Crystal, Space group, Method, Result
Fe2Co3Pt3, #115, rSCAN, magnetic moment per atom 1.61 μB/atom
AgCdN, P63/mmc, DFT (PBE), ΔHf 0.90 eV/atom